First-principles data

GeCrTe3, sheet by GGA-PBEsol => maximum site-projected spin moment 3.356 Bohr magnetons
VP₂O₇ (P2₁, #4) by HSE03 => maximum site-projected spin moment 0.814 Bohr magnetons
VF₄ (vanadium tetrafluoride), nanosheet by r2SCAN meta-GGA => maximum site-projected spin moment 0.993 Bohr magnetons
CoF₂ (cobalt(II) fluoride) (P4₂/mnm, #136), (001)-oriented surface, 8.0 Å slab by PBE+U => maximum site-projected spin moment 2.773 Bohr magnetons
CdMnTe2 (R3m), (11-20) surface, 9.2 Å film by vdW-DF2 (remark: not the ground state) => maximum site-projected spin moment 4.699 Bohr magnetons
MnSe (manganese selenide) (R3̄m, #166) by revPBE => maximum site-projected spin moment 4.193 Bohr magnetons
ordered Hf₀.₅Zr₀.₅O₂ (P4̄m2, #115), fluorine substituting for oxygen (F(O)) (next to 2 Zr), 25% F doping by r2SCAN meta-GGA => maximum site-projected spin moment 0.598 Bohr magnetons
CdI2-type manganese(II) iodide, nanosheet, 2L by rev-vdW-DF2 (remark: not the ground state) => maximum site-projected spin moment 4.340 Bohr magnetons
CoIr₂(001) slab (C2/c, #15), 6.5 Å slab by r2SCAN meta-GGA (remark: doubtful) => maximum site-projected spin moment 1.936 Bohr magnetons
LiCuPO₄ (P1̄, #2) by GGA-PBE => maximum site-projected spin moment 0.615 Bohr magnetons
VCr2O6 (P42/mnm), (001) surface, 12.8 Å film by rSCAN => maximum site-projected spin moment 2.435 Bohr magnetons
WVO4 (Cmmm), (100) surface, 10.0 Å film by GGA-PBE (remark: doubtful) => maximum site-projected spin moment 1.941 Bohr magnetons
CrF₃ (chromium(III) fluoride) (R3̄c, #167) by HSE06 hybrid DFT => maximum site-projected spin moment 2.434 Bohr magnetons [measured: ordered moment = 3 μB (rhombohedral VF3 type, for Cr, neutron diffraction)]
ZnSnO₃ (zinc metastannate) (R32, #155), neutral zinc-on-tin antisite (Zn(Sn)), 40-atom simulation cell by GGA-PBEsol => maximum site-projected spin moment 0.190 Bohr magnetons
TiIrBr₆ (C2/c, #15) by vdW-DF-cx => maximum site-projected spin moment 0.900 Bohr magnetons
ordered CrBr₁.₅Cl₁.₅, nanosheet by GGA-PBEsol => maximum site-projected spin moment 2.659 Bohr magnetons